Relaxed structures from a DFT study of interstitial Ta in MgZnO2 (Pmc21)

They can include metastable forms and reference structures, such as a clean host or a free molecule. Learned potentials proposed many of the starting structures, and made any amorphous part.

A periodic cell (Mg16O32TaZn16, charge +2, net moment 1 μB), relaxed in HSE06 with forces of up to 0.35 eV/Å left:
65
Lattice="-6.5291 5.614 5.1527 -6.5291 5.614 -5.1527 -6.5291 -5.614 5.1527" pbc="T T T"
O -6.059 4.835 -4.082
O -8.043 3.676 -2.241
O -9.817 6.515 -2.001
O -4.842 3.684 -1.886
Mg -6.396 4.854 -1.852
Zn -11.196 9.479 -0.206
Zn -11.439 3.679 -0.083
Mg -3.281 0.959 -0.011
Mg -9.876 6.626 -0.047
Mg -13.032 0.912 0.068
Mg -9.854 0.903 0.106
Mg -6.505 0.873 0.064
Zn -4.798 3.686 0.087
Zn -8.239 3.752 0.142
O -6.531 4.736 0.346
O -8.176 1.843 0.44
O -9.863 4.748 0.443
O -11.68 7.597 0.539
O -4.91 1.839 0.592
O -11.429 1.872 0.619
O -13.033 4.586 0.591
Ta -13.374 8.735 1.251
Mg -9.933 4.708 2.39
Mg -6.533 4.653 2.426
Mg -6.52 -1.057 2.52
Mg -3.243 -0.971 2.474
Zn -8.184 1.818 2.481
Mg -9.771 -0.984 2.625
Zn -4.919 1.811 2.556
Zn -14.718 1.868 2.57
Zn -11.419 1.883 2.591
Mg -13.078 4.612 2.557
O -8.263 3.775 2.708
Zn -11.395 7.432 2.744
O -6.573 0.847 3.047
Zn -14.802 7.219 2.989
O -4.856 -1.896 3.108
O -4.918 3.731 3.055
O -11.431 3.756 3.132
O -8.141 -1.905 3.192
O -9.773 0.92 3.207
O -14.724 3.748 3.154
O -13.028 6.475 3.241
O -9.797 6.495 3.158
O -13.073 1.124 3.327
O -16.46 6.414 3.3
Zn -8.399 3.954 4.646
Mg -6.571 0.712 4.972
Zn -14.672 3.722 5.122
Zn -11.456 3.708 5.102
Zn -8.142 -1.949 5.161
Mg -9.773 0.935 5.196
Mg -13.097 1.123 5.272
O -8.16 -3.823 5.747
O -9.75 -0.938 5.742
O -13.067 4.618 5.736
O -9.896 4.718 5.657
O -14.8 1.874 5.793
O -11.384 1.855 5.797
O -16.247 4.662 5.812
O -8.051 1.563 6.028
Mg -9.788 -0.988 7.676
Zn -14.696 1.844 7.774
Zn -11.462 1.834 7.77
O -13.083 0.833 8.363

A periodic cell (Mg16O32TaZn16, charge +1), relaxed in HSE06 with forces of up to 0.23 eV/Å left:
65
Lattice="-6.5291 5.614 5.1527 -6.5291 5.614 -5.1527 -6.5291 -5.614 5.1527" pbc="T T T"
Mg -6.307 4.67 -2.958
O -8.148 3.93 -2.836
O -4.924 3.767 -1.96
O -9.759 6.39 -1.963
Zn -8.15 4.997 -1.24
O -8.148 2.302 -0.288
Mg -9.732 1.017 -0.041
Mg -6.563 1.018 -0.041
Mg -13.029 1.099 0.032
Mg -3.266 1.099 0.032
Zn -11.419 3.729 0.031
Zn -4.875 3.728 0.032
Zn -11.171 9.27 0.026
Mg -13.023 6.545 0.125
Mg -9.755 6.467 0.143
O -12.906 10.344 0.225
O -11.357 1.869 0.637
O -4.937 1.869 0.637
O -13.028 4.649 0.634
O -11.359 7.444 0.648
Ta -8.145 3.706 1.062
O -9.876 4.56 1.089
O -6.418 4.562 1.087
Mg -3.46 -0.944 2.194
Zn -11.371 1.823 2.63
Zn -4.923 1.823 2.63
Mg -16.268 4.627 2.584
Mg -13.085 4.627 2.584
Zn -11.437 7.496 2.619
Mg -9.769 -0.962 2.663
Mg -6.526 -0.963 2.663
Zn -8.147 1.604 2.657
Zn -14.677 1.884 2.652
Zn -14.677 7.546 2.658
O -8.147 4.018 3.088
O -16.321 6.496 3.133
O -13.033 6.496 3.133
O -8.147 -1.855 3.229
O -4.842 -1.847 3.192
O -13.065 0.776 3.189
O -14.677 3.729 3.244
O -11.567 3.65 3.248
O -4.727 3.651 3.249
Mg -9.97 4.743 3.172
Mg -6.325 4.743 3.172
O -9.799 6.675 3.249
O -9.843 0.851 3.343
O -6.452 0.85 3.343
Zn -8.147 -1.853 5.189
Zn -11.653 3.656 5.178
Zn -14.677 3.76 5.226
Mg -13.069 0.853 5.295
Mg -9.801 0.93 5.278
Zn -8.147 3.721 5.301
O -9.917 4.729 5.377
O -8.147 1.831 5.731
O -8.147 -3.732 5.833
O -9.796 -0.964 5.787
O -11.464 1.829 5.799
O -14.676 1.882 5.798
O -16.255 4.788 5.841
O -13.098 4.787 5.841
Zn -14.676 1.892 7.772
Zn -11.387 1.883 7.77
O -13.024 1.061 8.402

A periodic cell (Mg16O32TaZn16, charge +4, net moment 1 μB), relaxed in HSE06 with forces of up to 0.19 eV/Å left:
65
Lattice="-6.5291 5.614 5.1527 -6.5291 5.614 -5.1527 -6.5291 -5.614 5.1527" pbc="T T T"
Mg -6.432 4.558 -2.646
O -9.836 6.54 -2.419
O -8.146 3.687 -2.329
O -4.839 3.697 -2.022
Zn -8.201 3.527 -0.367
Mg -9.923 6.656 -0.434
Mg -9.776 0.914 -0.029
Mg -6.542 0.917 -0.03
Zn -11.373 3.791 -0.044
Zn -4.935 3.785 -0.035
Mg -13.042 6.561 -0.006
O -9.61 4.824 0.229
Zn -11.205 9.262 0.153
O -6.744 4.849 0.351
O -13.019 10.278 0.444
O -11.32 1.938 0.548
O -8.159 1.856 0.504
Mg -12.99 1.029 0.594
O -5.002 1.942 0.551
O -12.972 4.707 0.631
O -11.39 7.412 0.555
Mg -3.333 1.035 0.658
Ta -8.147 5.601 1.527
Mg -3.343 -1.052 2.546
Zn -8.166 1.947 2.489
Zn -11.218 1.996 2.495
Zn -5.11 1.996 2.507
Zn -11.337 7.407 2.53
Mg -9.754 -0.905 2.628
Mg -6.567 -0.905 2.626
Zn -14.683 1.988 2.573
Mg -13.011 4.652 2.59
Zn -14.677 7.26 2.574
O -13.013 0.914 2.739
O -9.545 6.379 2.807
O -8.153 3.948 2.883
O -4.955 -1.913 3.112
O -9.746 0.98 3.185
O -6.584 0.981 3.183
O -14.683 3.786 3.17
O -16.375 6.52 3.168
O -12.973 6.515 3.167
O -8.163 -1.744 3.307
O -11.506 3.698 3.328
O -4.806 3.7 3.316
Zn -8.134 -3.595 3.489
Mg -9.861 4.586 3.571
Mg -6.45 4.587 3.577
Mg -12.918 1.069 4.715
Mg -9.805 0.954 5.15
Zn -14.685 3.693 5.191
Zn -8.162 -1.641 5.295
Zn -11.629 3.653 5.327
O -14.694 1.657 5.396
O -8.167 -3.683 5.576
O -9.816 4.682 5.589
O -11.456 1.798 5.718
O -8.157 1.766 5.748
Zn -8.159 3.635 5.703
O -9.882 -0.9 5.785
O -16.244 4.699 5.824
O -13.129 4.703 5.821
Mg -9.827 -0.956 7.745
Zn -11.508 1.788 7.707
O -13.235 0.791 8.101

A periodic cell (Mg16O32TaZn16, charge +5), relaxed in DD-RSH-CAM with forces of up to 0.19 eV/Å left:
65
Lattice="-6.5291 5.614 5.1527 -6.5291 5.614 -5.1527 -6.5291 -5.614 5.1527" pbc="T T T"
Mg -6.433 4.568 -2.635
O -9.832 6.536 -2.384
O -8.158 3.697 -2.338
O -4.844 3.706 -2.029
Zn -8.159 3.503 -0.393
Mg -9.951 6.646 -0.425
Mg -9.789 0.905 -0.024
Mg -6.527 0.905 -0.024
Zn -11.436 3.75 -0.047
Zn -4.88 3.751 -0.046
Zn -11.229 9.276 0.148
O -9.558 4.831 0.338
O -6.758 4.832 0.338
O -13.037 10.298 0.428
O -8.158 1.841 0.482
O -11.401 7.417 0.534
O -11.329 1.925 0.57
O -4.987 1.925 0.57
O -12.977 4.713 0.644
Mg -12.99 1.022 0.697
Mg -3.326 1.023 0.696
Ta -8.159 5.603 1.49
Mg -3.355 -1.045 2.518
Zn -8.158 1.899 2.457
Zn -11.205 2.007 2.519
Zn -5.112 2.007 2.519
Zn -11.367 7.414 2.508
Mg -9.745 -0.906 2.631
Mg -6.571 -0.905 2.63
Zn -14.687 1.986 2.576
Mg -13.007 4.661 2.599
Zn -14.687 7.239 2.571
O -13.013 0.922 2.769
O -8.158 4.026 2.76
O -9.543 6.389 2.769
O -4.944 -1.909 3.123
O -9.736 0.983 3.184
O -6.58 0.984 3.185
O -14.687 3.776 3.183
O -16.392 6.516 3.178
O -12.982 6.515 3.179
O -8.158 -1.757 3.313
O -11.482 3.724 3.319
O -4.835 3.723 3.319
Zn -8.158 -3.609 3.517
Mg -9.855 4.627 3.574
Mg -6.46 4.627 3.574
Mg -12.893 1.032 4.728
Mg -9.79 0.943 5.142
Mg -6.527 0.943 5.143
Zn -14.688 3.764 5.182
Zn -8.159 -1.642 5.291
Zn -11.616 3.662 5.301
O -14.687 1.592 5.479
O -8.158 -3.704 5.577
O -9.809 4.685 5.58
O -11.444 1.803 5.688
O -9.868 -0.9 5.798
O -8.158 1.766 5.755
Zn -8.158 3.635 5.776
O -16.258 4.693 5.834
O -13.116 4.693 5.833
Zn -11.478 1.8 7.661
Mg -9.838 -0.953 7.753
O -13.302 0.775 7.922

A periodic cell (Mg16O32TaZn16, charge +4, net moment 1 μB), relaxed in DD-RSH-CAM with forces of up to 0.27 eV/Å left:
65
Lattice="-6.5291 5.614 5.1527 -6.5291 5.614 -5.1527 -6.5291 -5.614 5.1527" pbc="T T T"
Mg -6.544 4.648 -2.664
Mg -9.762 4.609 -2.548
O -8.114 3.784 -1.966
O -4.92 3.818 -1.972
O -9.737 6.467 -1.719
Mg -3.369 0.677 -0.33
Zn -11.411 3.74 0.033
Zn -8.138 3.704 0.014
Zn -5.007 3.843 -0.046
Zn -11.415 9.387 0.039
Mg -9.775 1.026 0.07
Mg -6.472 1.005 0.071
Mg -13.058 6.604 0.061
O -13.065 10.328 0.537
O -11.47 1.851 0.581
O -4.708 1.873 0.626
Mg -9.89 6.46 0.573
O -11.462 7.532 0.626
O -8.111 1.84 0.665
O -9.766 4.567 0.656
O -6.544 4.638 0.738
O -13.015 4.734 0.667
Zn -11.366 1.893 2.542
Mg -9.851 -0.88 2.577
Mg -6.411 -0.89 2.572
Zn -8.17 1.823 2.638
Mg -9.762 4.463 2.57
Mg -12.961 4.738 2.631
Zn -14.64 7.505 2.638
Zn -11.523 7.573 2.588
Mg -6.518 4.519 2.709
Mg -16.299 4.794 2.737
Zn -4.953 1.848 2.755
O -9.836 6.455 2.837
O -13.22 0.997 2.94
O -8.133 -1.75 2.965
O -4.87 -1.823 3.22
O -11.432 3.712 3.216
O -4.795 3.726 3.195
O -9.834 0.923 3.252
O -6.516 0.914 3.251
O -8.152 3.684 3.254
O -16.264 6.597 3.278
O -13.018 6.563 3.277
O -14.606 3.777 3.355
Ta -14.708 1.888 3.479
Zn -7.964 -1.619 4.91
Mg -6.52 -4.676 5.078
O -8.272 -3.727 5.078
Mg -9.787 0.942 5.213
Zn -11.39 3.665 5.193
Zn -8.163 3.675 5.22
O -14.677 1.891 5.408
Zn -14.64 4.027 5.519
O -9.716 -1.046 5.843
O -11.381 1.832 5.849
O -8.166 1.811 5.818
O -9.783 4.662 5.788
O -16.353 4.759 5.781
O -12.928 4.754 5.793
Mg -13.025 0.92 6.024
Zn -9.514 -2.963 6.353
Zn -11.294 1.949 7.838
O -13.05 0.911 8.101
Zn -14.741 1.927 8.169

A periodic cell (Mg16O32TaZn16, charge +3), relaxed in DD-RSH-CAM with forces of up to 0.28 eV/Å left:
65
Lattice="-6.5291 5.614 5.1527 -6.5291 5.614 -5.1527 -6.5291 -5.614 5.1527" pbc="T T T"
Mg -6.56 4.667 -2.642
Mg -9.759 4.626 -2.532
O -8.122 3.76 -1.975
O -4.93 3.831 -1.971
O -9.723 6.389 -1.536
Mg -3.368 0.702 -0.361
Zn -11.42 3.731 0.03
Zn -8.14 3.703 0.008
Zn -4.956 3.816 -0.023
Mg -13.052 6.607 0.047
Mg -9.781 1.011 0.052
Mg -6.462 1.01 0.07
Zn -11.428 9.403 0.058
O -11.485 1.837 0.567
O -4.702 1.877 0.584
Mg -9.904 6.441 0.572
O -11.478 7.541 0.64
O -13.085 10.352 0.561
O -8.117 1.835 0.655
O -9.776 4.529 0.676
O -6.535 4.635 0.707
O -13.029 4.729 0.655
Zn -11.391 1.89 2.536
Mg -9.86 -0.864 2.587
Mg -6.389 -0.866 2.584
Zn -8.15 1.827 2.631
Mg -9.771 4.456 2.577
Mg -12.979 4.727 2.64
Zn -14.651 7.483 2.626
Zn -11.532 7.582 2.591
Zn -4.861 1.878 2.75
Mg -6.525 4.527 2.678
Mg -16.276 4.714 2.727
O -9.859 6.442 2.81
O -8.125 -1.711 2.933
O -13.246 1.014 2.977
O -4.862 -1.844 3.214
O -9.833 0.946 3.245
O -6.466 0.951 3.235
O -11.436 3.708 3.216
O -4.837 3.76 3.233
O -8.152 3.692 3.252
O -16.267 6.55 3.253
O -13.026 6.56 3.271
Ta -14.748 1.902 3.496
O -14.559 3.806 3.498
O -8.275 -3.716 4.941
Zn -7.992 -1.643 4.894
Mg -6.546 -4.67 5.035
Mg -9.787 0.933 5.211
Zn -11.398 3.682 5.198
Zn -8.164 3.69 5.223
O -14.718 1.925 5.509
Zn -14.636 4.017 5.577
O -9.707 -1.039 5.811
O -11.382 1.838 5.829
O -8.165 1.817 5.801
O -9.784 4.686 5.787
O -16.368 4.774 5.806
O -12.908 4.778 5.819
Mg -13.038 0.927 5.975
Zn -9.396 -3.06 6.405
Zn -11.292 1.923 7.816
O -13.047 0.907 8.062
Zn -14.749 1.943 8.065

A periodic cell (Mg16O32TaZn16, charge +2, net moment 1 μB), relaxed in DD-RSH-CAM with forces of up to 0.22 eV/Å left:
65
Lattice="-6.5291 5.614 5.1527 -6.5291 5.614 -5.1527 -6.5291 -5.614 5.1527" pbc="T T T"
O -6.096 4.806 -4.138
O -8.04 3.68 -2.281
O -9.809 6.518 -2.001
O -4.834 3.708 -1.885
Mg -6.399 4.839 -1.895
Zn -11.231 9.482 -0.183
Zn -11.436 3.667 -0.08
Mg -9.853 6.614 -0.061
Mg -3.285 0.975 -0.012
Mg -13.029 0.918 0.063
Mg -9.849 0.892 0.099
Mg -6.492 0.864 0.076
Zn -4.807 3.697 0.089
Zn -8.234 3.752 0.21
O -8.173 1.831 0.437
O -6.533 4.739 0.353
O -9.871 4.751 0.444
O -11.698 7.599 0.543
O -4.909 1.845 0.596
O -11.419 1.853 0.621
O -13.028 4.577 0.595
Ta -13.428 8.711 1.197
Mg -9.948 4.733 2.378
Mg -6.526 4.67 2.433
Mg -6.519 -1.054 2.526
Mg -3.253 -0.964 2.465
Zn -8.173 1.819 2.487
Mg -9.761 -0.977 2.625
Zn -4.916 1.822 2.563
Zn -14.705 1.873 2.57
Zn -11.407 1.888 2.598
Mg -13.072 4.616 2.561
O -8.269 3.798 2.669
Zn -11.408 7.452 2.749
Zn -14.777 7.221 3.027
O -4.857 -1.896 3.109
O -6.565 0.841 3.063
O -4.914 3.748 3.059
O -11.422 3.763 3.136
O -8.139 -1.899 3.192
O -9.76 0.921 3.218
O -14.717 3.754 3.159
O -9.802 6.506 3.159
O -13.061 1.101 3.316
O -16.446 6.415 3.305
O -13.013 6.462 3.269
Zn -8.48 3.959 4.604
Mg -6.557 0.695 4.984
Zn -14.679 3.724 5.133
Zn -11.468 3.709 5.112
Zn -8.144 -1.947 5.164
Mg -9.762 0.92 5.207
Mg -13.085 1.107 5.253
O -8.157 -3.826 5.744
O -13.073 4.618 5.75
O -9.92 4.748 5.653
O -9.751 -0.944 5.756
O -11.381 1.843 5.787
O -14.783 1.861 5.782
O -16.256 4.664 5.813
O -8.037 1.521 6.05
Mg -9.781 -0.98 7.684
Zn -14.696 1.848 7.769
Zn -11.446 1.831 7.764
O -13.078 0.842 8.362

A periodic cell (Mg16O32TaZn16, charge +1), relaxed in DD-RSH-CAM:
65
Lattice="-6.5291 5.614 5.1527 -6.5291 5.614 -5.1527 -6.5291 -5.614 5.1527" pbc="T T T"
Mg -6.307 4.671 -2.95
O -8.148 3.934 -2.839
O -4.918 3.769 -1.973
O -9.739 6.387 -1.967
Zn -8.149 5.035 -1.269
O -8.148 2.285 -0.277
Mg -9.745 1.009 -0.047
Mg -6.549 1.009 -0.046
Mg -13.03 1.081 0.026
Mg -3.265 1.081 0.026
Zn -11.427 3.722 0.036
Zn -4.867 3.723 0.035
Zn -11.189 9.276 0.021
Mg -13.017 6.535 0.129
Mg -9.752 6.479 0.152
O -12.91 10.34 0.24
O -11.369 1.86 0.633
O -4.925 1.861 0.632
O -13.03 4.649 0.646
O -11.356 7.441 0.645
Ta -8.148 3.705 1.046
O -9.873 4.554 1.083
O -6.422 4.555 1.082
Mg -3.46 -0.943 2.202
Zn -11.379 1.827 2.632
Zn -4.916 1.827 2.632
Zn -14.676 1.903 2.625
Mg -16.27 4.638 2.59
Mg -13.082 4.638 2.59
Zn -11.43 7.495 2.616
Mg -9.769 -0.956 2.655
Mg -6.525 -0.956 2.655
Zn -8.147 1.597 2.725
Zn -14.676 7.549 2.671
O -8.147 4.029 3.068
O -16.324 6.501 3.136
O -13.028 6.501 3.137
O -8.147 -1.843 3.222
O -4.847 -1.846 3.18
O -13.085 0.773 3.186
O -14.676 3.741 3.235
O -11.564 3.662 3.246
O -4.731 3.663 3.246
Mg -9.964 4.742 3.157
Mg -6.331 4.742 3.156
O -9.801 6.664 3.254
O -9.86 0.84 3.355
O -6.434 0.84 3.355
Zn -8.147 -1.848 5.185
Zn -11.635 3.661 5.173
Zn -14.676 3.765 5.223
Mg -13.072 0.865 5.304
Mg -9.806 0.922 5.281
Zn -8.147 3.724 5.332
O -9.914 4.726 5.393
O -8.147 1.818 5.723
O -8.147 -3.737 5.81
O -9.793 -0.964 5.798
O -11.468 1.826 5.797
O -14.676 1.884 5.807
O -16.258 4.782 5.836
O -13.094 4.781 5.837
Zn -14.677 1.895 7.786
Zn -11.394 1.881 7.768
O -13.023 1.05 8.407

A periodic cell (Mg16O32TaZn16, charge +4, net moment 1 μB), relaxed in DD-RSH-CAM with forces of up to 0.24 eV/Å left:
65
Lattice="-6.5291 5.614 5.1527 -6.5291 5.614 -5.1527 -6.5291 -5.614 5.1527" pbc="T T T"
Mg -6.425 4.574 -2.634
O -8.148 3.695 -2.352
O -9.84 6.549 -2.407
O -4.838 3.696 -2.029
Zn -8.193 3.53 -0.377
Mg -9.92 6.633 -0.419
Mg -9.778 0.91 -0.024
Mg -6.536 0.913 -0.026
Zn -11.385 3.778 -0.048
Zn -4.918 3.769 -0.043
Zn -11.213 9.269 0.143
O -9.608 4.806 0.21
O -6.753 4.839 0.331
O -8.156 1.851 0.492
O -11.397 7.408 0.533
O -13.016 10.283 0.451
Mg -12.986 1.02 0.63
O -11.324 1.931 0.565
O -4.994 1.935 0.569
O -12.97 4.705 0.636
Mg -3.335 1.022 0.69
Ta -8.152 5.597 1.514
Zn -8.163 1.948 2.482
Zn -11.216 1.999 2.518
Zn -5.109 2.001 2.529
Zn -11.348 7.406 2.506
Mg -3.351 -1.039 2.557
Mg -9.749 -0.905 2.622
Mg -6.573 -0.907 2.62
Zn -14.681 1.988 2.602
Mg -13.007 4.669 2.592
Zn -14.68 7.257 2.573
O -13.006 0.925 2.751
O -9.538 6.384 2.788
O -8.154 3.963 2.892
O -4.955 -1.914 3.106
O -9.736 0.976 3.18
O -6.589 0.976 3.179
O -14.685 3.801 3.157
O -16.383 6.526 3.177
O -12.971 6.523 3.174
O -8.164 -1.75 3.321
O -11.492 3.722 3.324
O -4.822 3.726 3.314
Zn -8.139 -3.609 3.512
Mg -9.853 4.612 3.575
Mg -6.462 4.616 3.581
Mg -12.915 1.046 4.727
Mg -9.798 0.939 5.138
Mg -6.521 0.932 5.134
Zn -14.684 3.703 5.174
Zn -8.161 -1.645 5.306
Zn -11.621 3.66 5.316
O -14.689 1.644 5.363
O -8.166 -3.699 5.592
O -9.819 4.682 5.595
O -11.448 1.796 5.697
Zn -8.159 3.636 5.729
O -9.882 -0.904 5.79
O -8.157 1.759 5.751
O -16.241 4.693 5.823
O -13.133 4.698 5.821
Mg -9.833 -0.939 7.745
Zn -11.505 1.786 7.685
O -13.247 0.797 8.068

A periodic cell (Mg16O32TaZn16, charge +2, atomic moments summing to 0.7 μB), relaxed in r2SCAN with forces of up to 0.33 eV/Å left:
65
Lattice="-6.5291 5.614 5.1527 -6.5291 5.614 -5.1527 -6.5291 -5.614 5.1527" pbc="T T T"
O -6.074 4.844 -4.079
O -8.033 3.686 -2.237
O -9.808 6.515 -1.999
O -4.85 3.695 -1.887
Mg -6.408 4.86 -1.836
Zn -11.221 9.479 -0.22
Zn -11.432 3.668 -0.079
Mg -3.279 0.964 -0.013
Mg -9.876 6.644 -0.047
Mg -13.034 0.912 0.068
Mg -9.846 0.898 0.097
Mg -6.503 0.873 0.062
Zn -4.802 3.685 0.097
Zn -8.251 3.751 0.153
O -6.54 4.75 0.345
O -8.17 1.842 0.442
O -9.87 4.763 0.439
O -4.909 1.834 0.592
O -11.424 1.861 0.618
O -13.031 4.575 0.594
O -11.672 7.578 0.556
Ta -13.373 8.709 1.238
Mg -9.938 4.715 2.387
Mg -6.54 4.654 2.412
Mg -6.518 -1.064 2.515
Mg -3.238 -0.972 2.48
Zn -8.19 1.818 2.486
Mg -9.775 -0.99 2.621
Zn -4.918 1.801 2.557
Zn -14.709 1.876 2.572
Zn -11.413 1.881 2.59
Mg -13.076 4.605 2.559
O -8.267 3.777 2.702
Zn -11.398 7.439 2.745
O -6.576 0.839 3.04
O -4.925 3.73 3.031
Zn -14.793 7.224 2.985
O -4.853 -1.892 3.112
O -11.426 3.757 3.137
O -8.141 -1.896 3.195
O -9.774 0.911 3.205
O -14.727 3.756 3.156
O -13.021 6.465 3.243
O -9.794 6.498 3.161
O -13.069 1.137 3.338
O -16.46 6.415 3.294
Zn -8.414 3.943 4.641
Mg -6.562 0.698 4.966
Zn -14.673 3.716 5.124
Zn -11.455 3.707 5.104
Zn -8.149 -1.949 5.163
Mg -9.764 0.945 5.19
Mg -13.092 1.141 5.283
O -9.751 -0.93 5.733
O -13.068 4.619 5.732
O -9.892 4.723 5.662
O -8.159 -3.824 5.75
O -14.8 1.872 5.805
O -11.372 1.855 5.801
O -16.258 4.655 5.807
O -8.04 1.546 6.017
Mg -9.791 -0.985 7.669
Zn -11.462 1.836 7.773
Zn -14.693 1.852 7.784
O -13.081 0.83 8.364

A periodic cell (Mg16O32TaZn16, charge +2, atomic moments summing to 0.7 μB), relaxed in r2SCAN with forces of up to 0.12 eV/Å left:
65
Lattice="-6.5291 5.614 5.1527 -6.5291 5.614 -5.1527 -6.5291 -5.614 5.1527" pbc="T T T"
O -6.09 4.838 -4.108
O -8.04 3.68 -2.274
O -9.812 6.516 -1.996
O -4.853 3.7 -1.891
Mg -6.426 4.842 -1.855
Zn -11.22 9.493 -0.212
Zn -11.431 3.669 -0.08
Mg -3.282 0.975 -0.018
Mg -9.876 6.648 -0.045
Mg -13.032 0.923 0.068
Mg -9.844 0.9 0.102
Mg -6.497 0.871 0.073
Zn -4.808 3.689 0.09
Zn -8.25 3.755 0.217
O -6.538 4.749 0.348
O -8.167 1.839 0.442
O -9.875 4.767 0.441
O -11.674 7.582 0.546
O -4.909 1.841 0.595
O -11.419 1.861 0.622
O -13.028 4.57 0.602
Ta -13.402 8.704 1.203
Mg -9.947 4.727 2.388
Mg -6.531 4.661 2.418
Mg -6.517 -1.07 2.512
Mg -3.241 -0.969 2.478
Zn -8.177 1.814 2.497
Mg -9.775 -0.989 2.63
Zn -4.915 1.812 2.558
Zn -14.711 1.87 2.569
Zn -11.41 1.882 2.594
Mg -13.077 4.604 2.566
O -8.267 3.785 2.679
Zn -11.408 7.447 2.734
O -6.565 0.832 3.041
O -4.921 3.739 3.04
Zn -14.784 7.238 3.019
O -4.853 -1.893 3.11
O -11.423 3.757 3.139
O -8.139 -1.896 3.194
O -9.767 0.915 3.21
O -14.726 3.751 3.157
O -9.801 6.507 3.158
O -13.068 1.121 3.326
O -16.449 6.415 3.298
O -13.019 6.462 3.255
Zn -8.433 3.938 4.628
Mg -6.55 0.684 4.965
Zn -14.677 3.715 5.124
Zn -11.453 3.707 5.106
Zn -8.147 -1.948 5.164
Mg -9.765 0.936 5.194
Mg -13.088 1.134 5.27
O -8.16 -3.824 5.747
O -9.753 -0.937 5.737
O -13.069 4.614 5.732
O -9.896 4.736 5.659
O -14.792 1.869 5.8
O -11.373 1.853 5.799
O -16.256 4.66 5.815
O -8.035 1.514 6.021
Mg -9.785 -0.985 7.671
Zn -11.454 1.834 7.772
Zn -14.693 1.851 7.781
O -13.077 0.835 8.366

A periodic cell (Mg16O32TaZn16, charge +4, net moment 1 μB), relaxed in DD-RSH-CAM with forces of up to 0.11 eV/Å left:
65
Lattice="-6.5291 5.614 5.1527 -6.5291 5.614 -5.1527 -6.5291 -5.614 5.1527" pbc="T T T"
Mg -6.388 4.567 -2.998
O -8.164 3.964 -2.369
O -9.603 6.42 -2.374
O -4.919 3.815 -2.036
Ta -8.149 5.63 -1.066
Mg -12.96 1.041 -0.06
Zn -11.348 3.82 -0.07
Zn -11.216 9.225 -0.061
Mg -9.745 0.907 0.048
Mg -6.575 0.909 0.047
Mg -3.346 1.039 -0.016
Zn -4.976 3.827 -0.045
Mg -13.003 6.564 0.018
O -9.535 4.843 0.206
O -13.005 10.303 0.179
O -6.721 4.817 0.327
O -11.37 1.913 0.546
O -4.953 1.911 0.529
O -12.972 4.71 0.599
O -8.163 1.752 0.744
O -11.485 7.506 0.75
Zn -8.135 3.608 0.939
Mg -9.848 6.614 0.999
Mg -3.395 -1.02 2.159
Zn -14.723 2.092 2.196
Zn -11.445 1.846 2.534
Zn -4.855 1.834 2.529
Mg -9.797 -0.942 2.564
Mg -6.521 -0.936 2.56
Mg -13.063 4.705 2.553
Zn -14.686 7.518 2.6
Zn -8.16 1.648 2.727
Zn -11.614 7.565 2.742
O -13.287 0.778 2.897
O -8.165 3.698 3.014
O -9.816 6.544 3.016
O -4.869 -1.8 3.108
O -11.521 3.682 3.144
O -4.797 3.682 3.14
O -14.686 3.768 3.064
O -8.157 -1.76 3.172
O -9.879 0.902 3.216
O -6.443 0.906 3.216
Mg -6.46 4.591 3.22
O -16.248 6.536 3.249
O -13.126 6.533 3.247
Mg -9.859 4.591 3.274
Zn -8.151 -1.638 5.144
Zn -11.638 3.611 5.102
Zn -14.692 3.672 5.055
Mg -9.837 0.945 5.172
Zn -8.154 3.63 5.184
O -9.842 4.678 5.327
O -8.148 -3.688 5.376
O -14.682 1.654 5.459
O -8.156 1.816 5.732
O -9.852 -0.908 5.754
O -16.271 4.637 5.759
O -13.113 4.637 5.756
O -11.357 1.889 5.892
Mg -12.994 0.994 6.155
Mg -9.783 -0.907 7.706
Zn -11.221 1.955 7.872
O -13.021 0.941 8.176
Zn -14.688 1.978 8.315
